First-principles data

Q: What does rev-vdW-DF2 give for monoclinic Ti2Sn3S5Se5 in Cm (ε_biax = +3% in the (001) plane)?
A: The energy relative to the unstrained cell is 15.12 meV/atom and the mean in-plane stress, positive in tension is 3.374 GPa.